First-principles data

| Crystal | Space group | System | Functional | Lowest zone-centre optic mode frequency (negative when imaginary) [cm⁻¹] |
|---|---|---|---|---|
| cubic AlGeNi | F-43m, #216 | under uniaxial strain of +1.6% in the [110] direction | rev-vdW-DF2 | 186.9 |